DFT results

At the HSE06 hybrid DFT level, CaAu2 in Imma (remark: not checked against measurements) shows an a-axis ρ₀λ figure of merit in the constant-mean-free-path approximation of 12.2 ×10⁻¹⁶ Ω m², a ρ₀λ product along b (constant mean free path approximation) of 20.7 ×10⁻¹⁶ Ω m², a (ρ₀λ)_c, constant mean free path of 14.8 ×10⁻¹⁶ Ω m² and a direction-averaged ρ₀λ product (constant mean free path approximation) of 15.2 ×10⁻¹⁶ Ω m². According to DFT (PBEsol), monoclinic Ni₃Sn₄ in #12 (remark: not checked against measurements) has a resistivity–mean free path product ρλ, xx component along a, constant-λ approximation of 19.3 ×10⁻¹⁶ Ω m², a product of resistivity and mean free path along the b axis, (ρλ)_yy, constant-λ model of 10.2 ×10⁻¹⁶ Ω m², a product of resistivity and mean free path (ρλ)_zz at constant λ of 17.2 ×10⁻¹⁶ Ω m², a ρ·λ figure of merit, xz component (constant mean free path) of 4.99 ×10⁻¹⁶ Ω m² and a direction-averaged ρ₀λ product (constant mean free path approximation) of 13.8 ×10⁻¹⁶ Ω m².